According to r2SCAN+SOC, Zr_Hf in Hf2InN (space group P6_3/mmc) (site fraction 1/16) has a density of states within about 0.4 eV of the Fermi level of 0.335 states/eV per atom.